First-principles data

| formula | symmetry | case | method | result |
|---|---|---|---|---|
| Ti6CuAl | P-6m2 | neutral Ti vacancy (site 2 of 2), 24-atom cell | HSEsol | density of electronic states g(E) within roughly 0.4 eV on either side of the Fermi level 0.832 states/eV per atom |
| Ca6Pt5Au | Immm | (001) surface, 14.7 Å film | r2SCAN | calculated band gap 0.0 eV |
| tetragonal TiNiAg | I4mm | - | MACE-MPA-0 (machine-learned potential) | volume 15 Å^3/atom |
| Ba2Y2TeSe3H2 | Fmmm | - | PET-OMAD-S (machine-learned potential) | bulk modulus K 45 GPa |